Pnnm CaCl2(010) on Fm-3m PbSe(100) / r2SCAN+rVV10 / interfacial work of separation 0.202 J/m^2 / shortest nearest-neighbor distance across the interface 3.22 Å / interfacial dipole shift 0.459 eV
K2Te (111) (Fm-3m)/Ba5Nb4O15 (0001) (P-3m1) / r2SCAN+rVV10 / interfacial work of separation 0.872 J/m^2 / shortest nearest-neighbor distance across the interface 2.74 Å / interfacial dipole shift 0.687 eV
In (110) (I4/mmm)/BAs (100) (F-43m), fit 4 / r2SCAN+rVV10 (remark: this method failed a lab check: work of separation) / interfacial work of separation 2.09 J/m^2
Pnma CaSnO3(010) on F-43m GaAs(100), fit 2 / r2SCAN+rVV10 / interfacial work of separation 1.67 J/m^2 / shortest nearest-neighbor distance across the interface 1.94 Å / interfacial dipole shift -0.0111 eV
PtCoO2 (0001) (R-3m)/TiSi2 (001) (Fddd), fit 2 / r2SCAN+rVV10 / interfacial work of separation 6.50 J/m^2 / shortest nearest-neighbor distance across the interface 2.44 Å / work function difference (film minus the substrate) 1.85 eV
PrOCl (001) (P4/nmm)/NdOCl (001) (P4/nmm) / r2SCAN+rVV10 / interfacial work of separation 0.795 J/m^2 / shortest nearest-neighbor distance across the interface 3.12 Å / interfacial dipole shift -0.110 eV
HfSiS (001) (P4/nmm)/ZnGa2S4 (100) (I-4) / r2SCAN+rVV10 (remark: this method failed a lab check: work of separation) / interfacial work of separation 0.181 J/m^2
Ce (111) on top of K-ended cubic perovskite-structured KMgF3 (001) / r2SCAN+rVV10 (remark: this method failed a lab check: a work of adhesion's change between two substrates) / interfacial work of separation 0.450 J/m^2 / adhesion energy W_ad (capped at twice the metal's surface energy) 0.453 J/m^2 / equilibrium contact angle 133 °
Au (100) (Fm-3m)/NaInSe2 (10-14) (R-3m) / r2SCAN+rVV10 (remark: this method failed a lab check: work of separation) / interfacial work of separation 0.895 J/m^2
MgF2 (110) (P42/mnm)/Rb2PtCl6 (100) (Fm-3m) / r2SCAN+rVV10 / interfacial work of separation 0.173 J/m^2 / shortest nearest-neighbor distance across the interface 2.76 Å / interfacial dipole shift 0.648 eV
LiO (0001) (P63/mmc)/CaMoO4 (101) (I41/a) / r2SCAN+rVV10 / interfacial work of separation 1.20 J/m^2 / shortest nearest-neighbor distance across the interface 1.93 Å / interfacial dipole shift -1.14 eV
NaCl (100) (Fm-3m)/ZnIn2Se4 (100) (I-4) / r2SCAN+rVV10 / interfacial work of separation 0.161 J/m^2 / shortest nearest-neighbor distance across the interface 3.19 Å / interfacial dipole shift -0.106 eV